ωB97X-D3(BJ) gives gaseous Sn(NMe2)2⁺ (doublet, cation of: bis(dimethylamido)tin) a ZPE correction of 4.432 eV.